Crystal & Space group & System & Functional & Remark & Result \\
\hline
TiSi3O8 & P3m1 & +4.5% biaxial strain in the (10-10) plane, other dimensions held & PBEsol & - & directionally averaged hole effective mass (harmonic mean) 1.532 m0; E_strain 64.29 meV atom⁻¹; average in-plane stress (tensile positive) 11.29 GPa \\
ZrSi2O6 & C222 & - & PBEsol & doubtful & directionally averaged hole effective mass (harmonic mean) 1.923 m0 \\
Al4AsSb3 & R3m & - & r²SCAN & - & directionally averaged hole effective mass (harmonic mean) 0.218 m0 \\
RbYOSe & Pmm2 & - & PBEsol & doubtful & directionally averaged hole effective mass (harmonic mean) 0.560 m0 \\
Ba2HfZrO6 & P4/mmm & -0.8% biaxial strain in the (110) plane & PBEsol & doubtful & directionally averaged hole effective mass (harmonic mean) 1.200 m0 \\
Ba2TiZrO6 & P4/mmm & +1% uniaxial strain along [100] & r²SCAN & doubtful & directionally averaged hole effective mass (harmonic mean) 1.354 m0 \\
LiCuCl2 & P4/mmm & - & PBE & doubtful & directionally averaged hole effective mass (harmonic mean) 0.892 m0 \\
Mo4Se5Te3 & P3m1 & - & optB86b-vdW & doubtful: the gap is so narrow that the bands may be inverted & directionally averaged hole effective mass (harmonic mean) 1.278 m0 \\
GeSiS2Se2 & P1 & P1 order with 58% unlike pairs & LDA & doubtful & directionally averaged hole effective mass (harmonic mean) 1.112 m0 \\
Sc3BAl2N6 & Amm2 & - & r²SCAN & - & directionally averaged hole effective mass (harmonic mean) 0.409 m0 \\
CaSnSe2 & R-3m & - & revTPSS & - & directionally averaged hole effective mass (harmonic mean) 0.288 m0 \\
GaCu2InO4 & C2/m & - & PBEsol & doubtful & directionally averaged hole effective mass (harmonic mean) 2.829 m0 \\